Simulation summary

[r2SCAN meta-GGA] 4H-SiC, Al replacing C, at the k site of the C sublattice, magnetization 1 μB (charge state +2) and 2 μB (charge state +1), metastable geometry in charge state +1 (remark: the same atoms are lower as another defect; a lower electronic state was found; the spin is unsure; the carrier changes its orbital on the way; such barriers missed their lab check, and real ones can be far lower): Marcus capture barrier (electron capture at charge +2) = 0.47 eV, Marcus capture barrier (hole capture at charge +1) = 0.01 eV
[r2SCAN ΔSCF] a-InGaZnO (In:Ga:Zn = 3:1:1), Zn atom (neighbours O at 1.94, 1.95 and 1.99 Å; H at 1.70 Å; nearest metal In at 3.04 Å; 1.7 Å from the defect) at an O vacancy holding one H (charge -1; as H on metal; the missing O was bonded to 2 In and 2 Zn; nearest metals Zn at 1.8 Å, Zn at 1.9 Å, In at 2.1 Å, In at 2.6 Å and Zn at 3.7 Å) (remark: not checked against measurements; a learned potential made the glass; it may ionize in a larger cell; metals trap two of the electrons, and in HSE06 such forms are almost never as stable as charge +1; without the cell's charged background, about 0.2 eV higher per unit of positive charge): core-level Zn 2p binding-energy shift (relative to its element's mean in the defect-free film) = 0.20 eV
[r2SCAN ΔSCF on r2SCAN+rVV10 geometries] silicon (100) surface in the 2×1 reconstruction with one hydrogen atom bonded to each dimer atom, Cl atom (in Cl4HMo; bonded to Mo; 2.3 Å above the adsorbate-free surface's top heavy atom; one of 3 alike) of reacted MoOCl4 (split into Cl4Mo (on H) and O (on Si)), coverage 0.85 × 10¹⁴ cm⁻² (remark: its lab check passed, but had no case like this; other products may be lower): core-level Cl 2p3/2 binding energy (from the vacuum level of the adsorbate-free surface, calibrated to one measured line) = 203.77 eV
[r2SCAN meta-GGA] GaN in #216, under [110] uniaxial tensile stress: strain energy (at 15% tensile strain) = 172.8 meV/atom, strain energy (at 17.5% tensile strain) = 222.1 meV/atom, strain energy (at 20% tensile strain) = 273.3 meV/atom, strain energy (at 22.5% tensile strain) = 325.8 meV/atom, strain energy (at 25% tensile strain) = 378.4 meV/atom, strain energy (at 27.5% tensile strain) = 430.4 meV/atom